According to r²SCAN+U, ScMoO<sub>3</sub> (#161) has a bulk modulus K of 196 GPa. At the r²SCAN level, W<sub>2</sub>MnCoB<sub>2</sub> (#31) shows a bulk modulus K of 312 GPa. According to r²SCAN+U, Ni<sub>2</sub>HfO<sub>5</sub> (#155) has a bulk modulus K of 130 GPa. At the r²SCAN level, K<sub>3</sub>Cu<sub>2</sub>Cl<sub>9</sub> (#15) shows a bulk modulus K of 15 GPa. At the r²SCAN level, MnFe<sub>3</sub> (#225) shows a bulk modulus K of 145 GPa. According to r²SCAN, Fe8Be8AlSi7 (I4mm) has a bulk modulus K of 210 GPa. According to r²SCAN, dysprosium ferrite orthoferrite has a bulk modulus K of 197 GPa. At the r²SCAN level, Ni<sub>5</sub>Pt<sub>2</sub> (#12) shows a bulk modulus K of 225 GPa. At the r²SCAN level, rhodium orthovanadate (#30) shows a bulk modulus K of 218 GPa. In experiments on MnO (Fm-3m), the bulk modulus is 149 GPa (300 K, adiabatic). According to r²SCAN+U, MnO (Pbca) has a bulk modulus K of 106 GPa. At the r²SCAN level, Zr5NbC5 (C2/m) shows a bulk modulus K of 213 GPa. According to r²SCAN, Lu3Co2Si3 (Cmcm) has a bulk modulus K of 116 GPa. According to r²SCAN, Ba<sub>2</sub>IrO<sub>5</sub> (#62) has a bulk modulus K of 90 GPa. According to r²SCAN, Co<sub>2</sub>(CN<sub>2</sub>)N (#115) has a bulk modulus K of 115 GPa. According to r²SCAN, RbTlFeCrVO<sub>5</sub>(PO<sub>4</sub>) (#12) has a bulk modulus K of 42 GPa. At the r²SCAN level, Ti<sub>5</sub>Si<sub>2</sub>C<sub>3</sub> (#166) shows a bulk modulus K of 185 GPa. At the r²SCAN+U level, TiVO<sub>3</sub> (#161) shows a bulk modulus K of 195 GPa. At the r²SCAN level, LaNiRhAl<sub>5</sub> (#44) shows a bulk modulus K of 100 GPa. According to r²SCAN, YFe<sub>2</sub>RuB<sub>2</sub> (#166) has a bulk modulus K of 178 GPa. According to r²SCAN, KSrGeNbO<sub>6</sub> (#194) has a bulk modulus K of 172 GPa. At the r²SCAN+rVV10 level, RbCaSb (#129) shows a bulk modulus K of 21 GPa. At the r²SCAN+U level, Li<sub>8</sub>Mn<sub>3</sub>Sn<sub>4</sub>O<sub>15</sub> (#8) shows a bulk modulus K of 96 GPa. According to r²SCAN, Ti<sub>6</sub>O (#162) has a bulk modulus K of 142 GPa. According to r²SCAN, Ir<sub>2</sub>MnGa (#123) has a bulk modulus K of 234 GPa. At the r²SCAN level, Ba<sub>2</sub>NbMoO<sub>6</sub> (#221) shows a bulk modulus K of 174 GPa. At the r²SCAN level, Nb<sub>4</sub>VN<sub>5</sub> (#194) shows a bulk modulus K of 316 GPa. According to r²SCAN, HfAlB<sub>4</sub> (#55) has a bulk modulus K of 219 GPa. At the r²SCAN level, ScRhZnAl (#216) shows a bulk modulus K of 135 GPa. According to r²SCAN+rVV10, pilsenite (Bi<sub>4</sub>Te<sub>3</sub>) (#166) has a bulk modulus K of 37 GPa. According to r²SCAN, Co<sub>2</sub>Mo<sub>5</sub>N<sub>8</sub> (#13) has a bulk modulus K of 271 GPa. Experiment gives Ba2CuHgO4 (Hg-1201, P4/mmm) a bulk modulus of 69.4 GPa (optimally doped). According to r²SCAN, Hg-1201 (#123) has a bulk modulus K of 73 GPa. According to r²SCAN, Y<sub>2</sub>PtAs<sub>2</sub> (#166) has a bulk modulus K of 103 GPa.